First-principles data

crystal; space group; system; functional; remark; result
gas-phase dissociative electron attachment e⁻ + HfCl3(NHtBu) → HfCl2(NHtBu)⁻ + Cl; -; -; r²SCAN-D4//ωB97X-D3(BJ); not checked against measurements; thermodynamic threshold energy at 0 K 4.60 eV
bare bixbyite Y2O3(111); -; "Cl atom (in ClMoO2; bonded to Mo, and to Y of the surface) of reacted MoO2Cl2 (split into ClMoO2 (on O and Y) and Cl (on Y)), coverage 0.52 per nm²"; r²SCAN on r²SCAN+rVV10 geometries; other products may be lower; "ground-state partial charge on Cl from Bader analysis -0.65 e; QTAIM charge of Cl in the presence of the core hole, including the hole's charge 0.04 e; number of electrons gained by the adsorbate on core-hole formation from Bader analysis, which overestimates the charge transfer 0.27"
Al8Mo3; C2/m; averaged over orientations, single crystal with fully diffuse surfaces; RPBE + a Boltzmann size-effect model; "not checked against measurements; its bulk resistivity comes from a calculation that missed its lab check; it has a gap in HSE06, so may be no metal"; "electrical resistivity as a 5 nm thin film at 295 K 788 μΩ·cm; electrical resistivity as a 10 nm thin film at 295 K 556 μΩ·cm; electrical resistivity as a 20 nm thin film at 295 K 420 μΩ·cm; electrical resistivity as a 50 nm thin film at 295 K 324 μΩ·cm"
ordered PbZr0.5Ti0.5O3; R3m; P at the Ti position; r²SCAN with HSE06 band edges; this method missed its lab check; "highest stable charge state 1 e; lowest value of q among the stable charge states -1 e"
MgO; -; C at the O position, charge -2, Oh symmetry, local vibrational mode: the only one, 3-fold degenerate; DFT-r2SCAN; its lab check passed, but had no case like this; "harmonic frequency ω 787 cm-1; harmonic LVM frequency (defect carbon as ¹³C instead of ¹²C) 763 cm-1"
InGaZnO4 with an amorphous structure; -; "H atom (neighbours Zn at 1.74 Å (which has 3 O), In at 1.89 Å (4 O); nearest O at 2.75 and 2.80 Å) at an O vacancy holding two H (charge +2; as one H on metal and a hydroxyl; the missing O was bonded to 2 In, 1 Ga and 1 Zn; nearest metals In at 2.0 Å, Zn at 2.1 Å, Ga at 2.3 Å, In at 2.8 Å and Zn at 3.2 Å)"; HSE06 on r²SCAN geometries; "such values missed their lab check, which had only other elements; a learned potential made the glass"; "nuclear quadrupole coupling constant C_Q of ²H 0.050 MHz; electric field gradient asymmetry parameter 0.50"
gaseous n-C6H14; -; name: hexane; B2GP-PLYP-D3(BJ)//ωB97X-D3(BJ); -; "vertical ionization energy 10.73 eV; adiabatic ionization energy 9.77 eV"
SiCH3* dissociation to CH3* + Si* at the Si-terminated TaSi2(10-12) surface; -; -; RPBE//rev-vdW-DF2; -; ETS − EIS, with the adsorbed reactant as initial state 1.63 eV
amorphous Ta2O5 surface bearing 4.7 OH groups per nm²; -; reaction O-H* + Hf(OiPr)4 → O-Hf(OiPr)3* + iPrOH (Hf(OiPr)4 = tetraisopropoxohafnium), 1.27 nm² cell; rev-vdW-DF2//r²SCAN+rVV10; "not checked against measurements; one patch of a glass that a learned potential made; the path is probably at a poor site; the slab has a lower form"; "adsorbed-product state energy with respect to the isolated reactants -1.87 eV; E(separated products) − E(separated reactants) -1.32 eV; ΔE, separated reactants → separated products, annealed surface -1.96 eV; desorption energy E_des of the gas-phase product 0.54 eV"
unimolecular dissociation pathway WCl5(NCO)⁻ → NCO⁻ + WCl5 in vacuum; -; -; ωB97M-V//ωB97X-D3(BJ); "not checked against measurements; far from the other functionals"; 0 K dissociation energy 3.24 eV
pseudomorphic V overlayer on Rh(111); -; -; RPBE; the same calculation in r2SCAN+rVV10 missed its lab check on wetting; "formation energy per atom of monolayer 1 relative to the unstrained bulk metal (negative = wetting) 0.00 eV; differential formation energy per atom of monolayer 2 (reference: unstrained bulk metal) -0.13 eV; differential formation energy per atom of monolayer 3 (reference: unstrained bulk metal) 0.12 eV; Δγ = (EML/sub − E_sub − N E_bulk)/A -0.01 J/m^2; per-atom atomization energy of the first adsorbed monolayer, to free atoms and the bare substrate 4.84 eV; subsurface burial energy of the first monolayer, per atom (negative if burial is favored) -1.13 eV"
bare Ru(0001) surface; -; "F atom (bonded to C, and to Ru of the surface; F-C 1.41 Å, F-surface Ru 2.41 Å) of intact adsorbed hexafluorobutadiene, coverage 0.99 per nm²"; r²SCAN+rVV10; -; height along the surface normal, measured from the adsorbate-free slab's topmost heavy atom 2.3 Å
GaN; -; Al at an interstitial site, charge +3; PBEsol (partly with r²SCAN force constants) + T-matrix; "not checked against measurements; the defect's scattering is probably a little low; a weak resonance can come from the cell's size"; resonant frequency of phonon–defect scattering 2.9 THz
RuAl; Pm-3m; Mn migration by the vacancy mechanism, on Ru's site, paired with a vacancy of Ru; RPBE on r²SCAN geometries; "not checked against measurements; an upper bound; activation energies built on it missed their lab check"; "Em (3D) 2.10 eV; energy of the highest solute–vacancy exchange transition state above the lowest-energy solute–vacancy pair 2.01 eV"
Pca2₁ Hf0.5Zr0.5O2 with Y on 3.12% and Ta on 3.12% of the cation sites; -; stress-free, one quasi-random Hf15Zr15YTaO64 cell, single domain, axis 1 the long one and 3 along the polarization as counted from fluorite; r²SCAN+rVV10; not checked against measurements; "C44 92 GPa; C55 93 GPa; C66 132 GPa"
wurtzite Al0.67Sc0.33N alloyed with Ga at 16.7% of the cation sites; -; (0001) film at -1% biaxial strain, one quasi-random Al24Sc16Ga8N48 cell; DFT-PBEsol; the same calculation in r2SCAN+rVV10 missed its lab check; "ion-clamped dielectric constant perpendicular to c 5.58; extraordinary component of the high-frequency dielectric tensor, E ∥ c 5.86"
S_Sc substitutional defect at the coincidence-site interface of Al3Sc(111) and TiN(111), the latter Ti-terminated; -; one solute atom per 0.87 nm², matched at 1:4 surface cells, rotated by 0°, TiN strained by -3.4% and -3.4%; DFT-r2SCAN; "this method missed its lab check; an idealized interface, with no sites tried inside the TiN; the conductor would break within itself first"; "solute-induced change in the work of separation per solute atom in the Rice-Wang model, solute on the TiN side after fracture (negative = embrittling) -1.50 eV; areal change in work of separation caused by the solute (negative if embrittling), solute on the TiN fracture surface -0.28 J/m^2"
gas-phase reaction Zr(NH2)(OMe)3 → Zr(OMe)3 + NH2; -; -; a collision-limit estimate on PBE0-D3(BJ); not checked against measurements; "log₁₀ of the upper-bound high-pressure-limit rate coefficient in s⁻¹ at 200 °C -25.0; log₁₀ of the upper-bound high-pressure-limit rate coefficient in s⁻¹ at 300 °C -17.4; log₁₀ of the upper-bound high-pressure-limit rate coefficient in s⁻¹ at 400 °C -12.1"
L10 PdZn; P4/mmm; -; r²SCAN+rVV10//rev-vdW-DF2; "not checked against measurements; counts from a falsely ferromagnetic state of an element"; formation enthalpy at 298 K including harmonic vibrational contributions -0.597 eV per atom
gaseous WO2(OH); -; name: hydroxodioxotungsten; ωB97X-D3(BJ); -; "E_ZPE 0.517 eV; minimum harmonic frequency ω_min 114 cm-1; highest vibrational frequency in the harmonic approximation 3932 cm-1"
amorphous SiO2 bearing 4.1 OH groups per square nanometer; -; "C atom (in C7H20NSi, which has no bond to the surface; bonded to 3 H and Si; one of 3 alike) of reacted SiMe3(NEt2) (turned into C7H20NSi (with H from the slab, with no bond to the surface)), coverage 0.69 per nm²"; r²SCAN ΔSCF on r²SCAN+rVV10 geometries; "not checked against measurements; one small patch, and a learned potential made the glass; the surface is metastable, as it has a lower form; other products may be lower"; "core-level C 1s binding-energy shift (relative to C bonded to 3 H and Si in gaseous SiMe3(NEt2)) 0.53 eV; initial-state part of the C 1s shift (relative to C bonded to 3 H and Si in gaseous SiMe3(NEt2)) 1.18 eV; final-state (screening) part of the C 1s shift (relative to C bonded to 3 H and Si in gaseous SiMe3(NEt2)) -0.65 eV"
otherwise H-covered 4H-SiC(0001) with bilayer steps; -; "reaction SiH2Cl* + H* → SiH2* + HCl(g) (elimination from an adsorbed fragment; the group's Cl leaves with the other site's H, and its Si atom bonds to that site) at two neighbouring atoms of a step's edge (C-SiH2Cl and C-H), 2.62 nm² cell"; r²SCAN+rVV10; "not checked against measurements; the reference surface relaxed to a lower form"; "E_rxn to fully separated products 3.32 eV; reaction energy to the adsorbed products, before desorption 3.09 eV; desorption energy E_des (gaseous product) 0.22 eV"
interstitial O in amorphous In-Ga-Zn oxide (In:Ga:Zn = 2:3:1); -; at a site where it rests at charge 0 as a peroxide ion, with O bonded to Ga at 1.94 Å, In at 2.25 Å, Ga at 2.29 Å, and O bonded to In at 2.21 Å, In at 2.35 Å, Fermi level at the conduction band minimum, against ½O2; DD-PBE0; "a learned potential made the glass; not checked against measurements, and a related check on crystals missed; a single hole may be bound too weakly; one site in one model; a lower form of another sort isn't counted"; defect formation energy E^f[X^q] for q = -1 0.25 eV
one Mg-for-Al substitution 4.0 Å deep in Al3Ta(110) with Al termination; -; -; rev-vdW-DF2; this method missed its lab check on pure metals; substitution energy E_sub (Mg on the Al site, elemental solid reference states) 0.92 eV